{"compound": "otherwise H-covered diamond(110)", "system": "reaction C2H2(g) → C2H2* (addition to dangling bonds; one C atom bonds to each site) at two top atoms that face each other across a trough (bare C and bare C), 1.07 nm² cell", "method": "transition-state theory on ωB97M-V//r²SCAN+rVV10", "remark": "r2SCAN+rVV10 missed its lab check on barriers", "log10 of the gas-surface reaction rate in s⁻¹ per free site at a reactant gas pressure of 1 Torr and 700 °C": 1.5, "log10 of the gas-surface reaction rate in s⁻¹ per free site at a reactant gas pressure of 1 Torr and 900 °C": 1.9, "log10 of the gas-surface reaction rate in s⁻¹ per free site at a reactant gas pressure of 1 Torr and 1100 °C": 2.2, "log₁₀ of the first-order rate constant for reaction from the adsorbed state, in s⁻¹, at 700 °C": 8.5}
{"compound": "AlN(10-10) surface with one terminal Al-F bond per top-layer Al and one terminal N-H bond per top-layer N", "system": "etch step *NH + HI(g) → I (on 1 Al) + *NH-H (HI splitting its H-I bond), 0.93 nm² slab model", "method": "transition-state theory on rev-vdW-DF2//r²SCAN+rVV10", "remark": "not checked against measurements", "log₁₀[r(1 Torr, 25 °C)/s⁻¹] for reaction from the gas phase (r per free site)": -32.8, "log₁₀[r(1 Torr, 250 °C)/s⁻¹] for reaction from the gas phase (r per free site)": -17.8, "log₁₀[r(1 Torr, 600 °C)/s⁻¹] for reaction from the gas phase (r per free site)": -9.8, "base-10 logarithm of the first-order rate constant in s⁻¹ for reaction of the adsorbed reactant at 25 °C": -28.9, "base-10 logarithm of the first-order rate constant in s⁻¹ for reaction of the adsorbed reactant at 250 °C": -11.6, "base-10 logarithm of the first-order rate constant in s⁻¹ for reaction of the adsorbed reactant at 600 °C": -2.4}
{"compound": "a-SiO2 (1.4 free OH nm⁻²)", "system": "etch step (*O)3Si(OH) + H2O(g) → (*O)2Si(OH)2 + *OH (H2O breaking the Si-O back bond), Si center with Si-O distances of 1.62, 1.63, 1.65 and 1.66 Å before reaction, 1.66 Å bond cleaved, 1.45 nm² simulation cell", "method": "transition-state theory on RPBE//r²SCAN+rVV10", "remark": "r2SCAN+rVV10 missed its lab check on barriers; one patch of a glass that a learned potential made; one site of one small amorphous model; the surface is metastable, as it has a lower form", "log₁₀[r(1 Torr, 250 °C)/s⁻¹] for reaction from the gas phase (r per free site)": -3.6, "log₁₀[r(1 Torr, 600 °C)/s⁻¹] for reaction from the gas phase (r per free site)": -1.3}
{"compound": "(110) surface of germanium with every outermost atom terminated by a single hydrogen atom", "system": "etch step (*Ge)(*GeH)2Ge(NH2) + H2O(g) → (*Ge)(*GeH)Ge(NH2)(OH) + *GeH2 (H2O breaking the Ge-Ge chain bond), 1.36 nm² slab model", "method": "transition-state theory on r²SCAN+rVV10", "remark": "this method missed its lab check on barriers", "log₁₀[r(1 Torr, 25 °C)/s⁻¹] for reaction from the gas phase (r per free site)": -28.5, "log₁₀[r(1 Torr, 250 °C)/s⁻¹] for reaction from the gas phase (r per free site)": -15.6, "log₁₀[r(1 Torr, 600 °C)/s⁻¹] for reaction from the gas phase (r per free site)": -8.7, "base-10 logarithm of the first-order rate constant in s⁻¹ for reaction of the adsorbed reactant at 25 °C": -24.4, "base-10 logarithm of the first-order rate constant in s⁻¹ for reaction of the adsorbed reactant at 250 °C": -9.4, "base-10 logarithm of the first-order rate constant in s⁻¹ for reaction of the adsorbed reactant at 600 °C": -1.4}
{"compound": "bare monoclinic HfO2(001)", "system": "etch step *HfCl + HCl(g) → *HfCl-Cl + H (on 1 O), where Cl is shared with Hf (HCl splitting its H-Cl bond; once the site has reacted with 1 HCl), 1.06 nm² cell", "method": "transition-state theory on rev-vdW-DF2//r²SCAN+rVV10", "remark": "not checked against measurements; the surface is metastable, as it has a lower form", "log10 of the rate of passing over the activation barrier in s⁻¹ per available site, gas reactant at 1 Torr, 25 °C": 4.4, "log10 of the rate of passing over the activation barrier in s⁻¹ per available site, gas reactant at 1 Torr, 250 °C": 3.5, "log10 of the rate of passing over the activation barrier in s⁻¹ per available site, gas reactant at 1 Torr, 600 °C": 3.1, "log10 of the first-order rate constant in s⁻¹ for reaction of the adsorbed reactant at 25 °C": 11.0, "log10 of the first-order rate constant in s⁻¹ for reaction of the adsorbed reactant at 250 °C": 11.3}
{"compound": "pristine β-Si3N4(10-10)", "system": "etch step COF2(g) → COF (on 1 N) + F (on 1 Si) (COF2 breaking its C-F bond), 1.32 nm² slab model", "method": "transition-state theory on RPBE//r²SCAN+rVV10", "remark": "not checked against measurements; a higher saddle may lie on the way; a lower path may exist", "log₁₀[r(1 Torr, 250 °C)/s⁻¹] for reaction from the gas phase (r per free site)": -2.9, "log₁₀[r(1 Torr, 600 °C)/s⁻¹] for reaction from the gas phase (r per free site)": -1.1, "base-10 logarithm of the first-order rate constant in s⁻¹ for reaction of the adsorbed reactant at 25 °C": 1.4, "base-10 logarithm of the first-order rate constant in s⁻¹ for reaction of the adsorbed reactant at 250 °C": 6.3, "base-10 logarithm of the first-order rate constant in s⁻¹ for reaction of the adsorbed reactant at 600 °C": 8.9}
{"compound": "otherwise chlorine-terminated Si(001)-2×1 surface", "system": "reaction Si2Cl6(g) → Si2Cl5* + Cl* (dissociative adsorption) at the two atoms of one dimer (bare Si and bare Si), lateral cell size 2.36 nm²", "method": "transition-state theory on rev-vdW-DF2//r²SCAN+rVV10", "remark": "r2SCAN+rVV10 missed its lab check on barriers", "log10 of the pseudo-first-order rate constant (s⁻¹) for reaction of a free site with the gas at 1 Torr and 400 °C": 1.0, "log10 of the pseudo-first-order rate constant (s⁻¹) for reaction of a free site with the gas at 1 Torr and 600 °C": 0.9, "log10 of the pseudo-first-order rate constant (s⁻¹) for reaction of a free site with the gas at 1 Torr and 800 °C": 0.8, "log10 of the pseudo-first-order rate constant (s⁻¹) for reaction of a free site with the gas at 1 Torr and 1000 °C": 0.8, "log10 of the first-order rate constant in s⁻¹ for barrier crossing from the adsorbed state at 400 °C": 8.4, "log10 of the first-order rate constant in s⁻¹ for barrier crossing from the adsorbed state at 600 °C": 9.3}
{"compound": "bare zinc-blende ZnS(110)", "system": "etch step SOCl2(g) → Cl (on 1 Zn) + SOCl (on 1 S) (SOCl2 breaking its S-Cl bond), 1.22 nm² cell", "method": "transition-state theory on HSE06-D3(BJ)//r²SCAN+rVV10", "remark": "not checked against measurements; the saddle may be that of another motion", "log10 of the rate of passing over the activation barrier in s⁻¹ per available site, gas reactant at 1 Torr, 600 °C": 3.5, "log10 of the first-order rate constant in s⁻¹ for reaction of the adsorbed reactant at 25 °C": 7.4, "log10 of the first-order rate constant in s⁻¹ for reaction of the adsorbed reactant at 250 °C": 9.7, "log10 of the first-order rate constant in s⁻¹ for reaction of the adsorbed reactant at 600 °C": 11.0}
{"compound": "Si0.5Ge0.5(100), with OH on each dimer's Si and H on its Ge, on alternate sides of the row", "system": "etch step (*GeH)(*Si)2Si(OH) + H2O(g) → (*GeH)(*Si)Si(OH)2 + *SiH (H2O breaking the Si-Si back bond), at a site where one Si atom starts bonded to O at 1.66, Si at 2.35, Si at 2.37, Ge at 2.47 Å, 1.22 nm² cell", "method": "transition-state theory on ωB97M-V//r²SCAN+rVV10", "remark": "r2SCAN+rVV10 missed its lab check on barriers; one random arrangement of the alloy", "log10 of the rate of passing over the activation barrier in s⁻¹ per available site, gas reactant at 1 Torr, 25 °C": -16.8, "log10 of the rate of passing over the activation barrier in s⁻¹ per available site, gas reactant at 1 Torr, 250 °C": -8.9, "log10 of the rate of passing over the activation barrier in s⁻¹ per available site, gas reactant at 1 Torr, 600 °C": -4.6, "log10 of the first-order rate constant in s⁻¹ for reaction of the adsorbed reactant at 25 °C": -16.0, "log10 of the first-order rate constant in s⁻¹ for reaction of the adsorbed reactant at 250 °C": -4.1, "log10 of the first-order rate constant in s⁻¹ for reaction of the adsorbed reactant at 600 °C": 2.2}
{"compound": "In2O3(111) (bixbyite, Ia-3, fluorinated surface, 10.1 F/nm²)", "system": "etch step HF(g) → F (on 1 In) + H (on 1 O) (HF splitting its H-F bond, starting over In and O), A = 1.78 nm² per surface cell", "method": "transition-state theory on rev-vdW-DF2//r²SCAN+rVV10", "remark": "not checked against measurements; a higher saddle may lie on the way; the surface has many forms, and lower ones may exist", "log10 of the rate of passing over the activation barrier in s⁻¹ per available site, gas reactant at 1 Torr, 600 °C": 4.3, "log10 of the first-order rate constant in s⁻¹ for reaction of the adsorbed reactant at 25 °C": 2.7, "log10 of the first-order rate constant in s⁻¹ for reaction of the adsorbed reactant at 250 °C": 7.1, "log10 of the first-order rate constant in s⁻¹ for reaction of the adsorbed reactant at 600 °C": 9.5}
{"compound": "bare GaSb(110) surface", "system": "reaction AsH3(g) → AsH2* + H* (dissociative adsorption; AsH2 goes to the Ga atom and H to the Sb atom) at two bonded surface atoms (bare Ga and bare Sb), lateral cell area of 1.58 nm²", "method": "transition-state theory on r²SCAN+rVV10", "remark": "this method missed its lab check on barriers", "log10 of the gas-surface reaction rate in s⁻¹ per free site at a reactant gas pressure of 1 Torr and 400 °C": -0.6, "log10 of the gas-surface reaction rate in s⁻¹ per free site at a reactant gas pressure of 1 Torr and 550 °C": 0.1, "log10 of the gas-surface reaction rate in s⁻¹ per free site at a reactant gas pressure of 1 Torr and 700 °C": 0.6, "log₁₀ of the first-order rate constant for reaction from the adsorbed state, in s⁻¹, at 400 °C": 5.1, "log₁₀ of the first-order rate constant for reaction from the adsorbed state, in s⁻¹, at 550 °C": 6.5, "log₁₀ of the first-order rate constant for reaction from the adsorbed state, in s⁻¹, at 700 °C": 7.5}
{"compound": "clean a-Al2O3 surface", "system": "etch step *AlCl2 + HCl(g) → *AlCl2-Cl + H (on 1 O) (HCl splitting its H-Cl bond; once the site has reacted with 2 HCl), at a site with one Al that starts bonded to O at 1.84, O at 1.87, O at 1.90, Cl at 2.12 and Cl at 2.39 Å, 1.11 nm² cell", "method": "transition-state theory on RPBE//r²SCAN+rVV10", "remark": "not checked against measurements; a barrierless path may exist; a higher saddle may lie on the way; a lower path may exist; one patch of a glass that a learned potential made", "log₁₀[r(1 Torr, 250 °C)/s⁻¹] for reaction from the gas phase (r per free site)": -0.1, "log₁₀[r(1 Torr, 600 °C)/s⁻¹] for reaction from the gas phase (r per free site)": 0.8, "base-10 logarithm of the first-order rate constant in s⁻¹ for reaction of the adsorbed reactant at 25 °C": 2.1, "base-10 logarithm of the first-order rate constant in s⁻¹ for reaction of the adsorbed reactant at 250 °C": 6.5, "base-10 logarithm of the first-order rate constant in s⁻¹ for reaction of the adsorbed reactant at 600 °C": 8.8}